Calculated properties

Compound; System; Method; Longest C-O bond length within the adsorbate [Å]
Ru(acac)3 adsorbed on Ru(0001) precovered with 1.3 acac per nm²; 1.59 nm² cell, acac: acetylacetonate; rev-vdW-DF2; 1.43